DFT results

1. rock-salt ScS in No. 225: DFT (PBEsol) total magnetic moment per atom 0.00 μ_B/atom
2. rhombohedral magnesium aluminum sulfide (MgAl2S4) in No. 166: rev-vdW-DF2 total magnetic moment per atom 0.00 μ_B/atom
3. Ba2Bi2O2Te3 in C2/m: HSE06+D3 total magnetic moment per atom 0.00 μ_B/atom
4. rhombohedral B2O3 in No. 167: r2SCAN meta-GGA total magnetic moment per atom 0.00 μ_B/atom
5. InNb2S4 in Imm2: r2SCAN+rVV10 total magnetic moment per atom 0.00 μ_B/atom
6. Nb3Ir in Pm-3n: r2SCAN+rVV10 total magnetic moment per atom 0.00 μ_B/atom
7. rhombohedral uranium zirconium nitride (U3Zr5N8) in No. 166: r2SCAN meta-GGA (remark: the magnetic order is undecided) total magnetic moment per atom 0.32 μ_B/atom
8. trigonal barium iridium oxide (Ba4Ir2O9) in No. 150: r2SCAN meta-GGA (remark: the magnetic order is undecided) total magnetic moment per atom 0.00 μ_B/atom
9. tetragonal Tb2MgPd2 intermetallic in No. 127: BEEF-vdW (remark: 4f moments left out) total magnetic moment per atom 0.00 μ_B/atom
10. cubic ordered Hf0.75Zr0.25C in No. 221: r2SCAN meta-GGA total magnetic moment per atom 0.00 μ_B/atom
11. orthorhombic Y6Pd2Zn intermetallic in No. 71: r2SCAN meta-GGA total magnetic moment per atom 0.00 μ_B/atom
12. triclinic ordered Ba0.75Sr0.25Si2O2N2 in No. 1: HSE06 hybrid DFT total magnetic moment per atom 0.00 μ_B/atom
13. orthorhombic Y2AsO in No. 59: r2SCAN+rVV10 total magnetic moment per atom 0.00 μ_B/atom
14. triclinic titanium vanadium oxide (TiV2O4) in No. 2: r2SCANh total magnetic moment per atom 0.00 μ_B/atom
15. rhombohedral magnesium scandium chromium sulfide (Mg2Sc3CrS8) in No. 166: r2SCAN meta-GGA total magnetic moment per atom 0.00 μ_B/atom
16. cubic Ni7Si16As in No. 225: r2SCAN meta-GGA total magnetic moment per atom 0.00 μ_B/atom
17. HfPt2Zn4 in I4/mmm: r2SCAN meta-GGA total magnetic moment per atom 0.00 μ_B/atom
18. tetragonal sodium barium tungsten oxide (NaBa7W8O32) in No. 82: B3LYP total magnetic moment per atom 0.02 μ_B/atom
19. orthorhombic zirconium nickel germanide (Zr3NiGe2) in No. 62: r2SCAN meta-GGA total magnetic moment per atom 0.00 μ_B/atom
20. La16IrPd31B32C16 in I-42m: r2SCAN meta-GGA total magnetic moment per atom 0.00 μ_B/atom
21. cubic ordered Mg0.75Hg0.25Te in No. 215: r2SCAN meta-GGA total magnetic moment per atom 0.00 μ_B/atom
22. Cu13Ge2 in P-1: r2SCAN meta-GGA total magnetic moment per atom 0.00 μ_B/atom
23. C15 V2Ta in No. 227: r2SCAN meta-GGA total magnetic moment per atom 0.00 μ_B/atom
24. monoclinic Pd2Cu5 intermetallic in No. 15: r2SCAN+rVV10 total magnetic moment per atom 0.00 μ_B/atom